According to SOGGA, TaVCu6Zn4 (space group I4/mmm) has a density of states within about 0.4 eV of the Fermi level of 0.487 states/eV per atom. At the PET-OMat-S (machine-learned potential) level, trigonal Mg$_{2}$Pd (space group P$\bar{3}$m1) shows an elastic constant C44 of 22.81 GPa, a Poisson's ratio (Hill average) of 0.332, a longitudinal speed of sound in a polycrystal of 4.438 km/s, a transverse speed of sound in a polycrystal of 2.226 km/s and an elastic Debye temperature of 284.8 K. At the HSE06 hybrid DFT level, trigonal BaCaGe$_{2}$Zn$_{2}$ (space group P$\bar{3}$m1) (on the lattice of BaCaZn2Sn2) shows a calculated band gap of 0.00 eV. At the HSE06 hybrid DFT level, B2 iron monosilicide shows a density of states within about 0.4 eV of the Fermi level of 0.069 states/eV per atom. At the r2SCAN meta-GGA level, rhombohedral Ge$_{2}$Mg$_{3}$O$_{8}$Zn (space group R$\bar{3}$m) shows a density of 4.834 g/cm³, a mean distance to the nearest neighbour of 1.864 Å, a lattice constant a of 5.865 Å, a lattice constant c of 14.24 Å and a mean distance from the Ge site to its 4 nearest neighbours of 1.781 Å. At the PBEsol+DMFT level, monoclinic C$_{3}$Cr$_{2}$Ta$_{2}$ (space group C2/m) shows a largest lasting moment of a d shell in the paramagnet of 0.221 μB, a largest instantaneous moment of a d shell of 1.893 μB and a mass enhancement of the quasiparticles of 1.206. According to r2SCAN meta-GGA, cubic IrRu$_{3}$ (space group Pm$\bar{3}$m) has a volume of 13.7 Å³ per atom. At the BEEF-vdW level, Te2P2S (space group R-3m) (remark: without LO-TO splitting) shows a top optical phonon of 325 cm⁻¹. According to r2SCAN meta-GGA, orthorhombic CuS$_{4}$V$_{2}$ (space group Imm2) has a lowest optical phonon at the zone centre (negative if imaginary) of 73.98 cm⁻¹. At the DFT (PBEsol) level, rhombohedral B$_{2}$O$_{6}$PtSr (space group R$\bar{3}$) (+1% biaxial strain in the (11-20) plane) shows a static permittivity of 8.9. At the DFT (PBEsol) level, Pt2SSe (space group P-4m2) shows a shear modulus (Hill average) of 27.59 GPa, a Young's modulus (Hill average) of 77.41 GPa, an elastic constant C11 of 184.2 GPa, an elastic constant C12 of 60.74 GPa and an elastic constant C13 of 127.2 GPa. At the PET-MAD-S 1.6 (machine-learned potential) level, trigonal Al$_{2}$AsBi$_{2}$In (space group P3m1) shows a lowest optical phonon at the zone centre (negative if imaginary) of 31.83 cm⁻¹.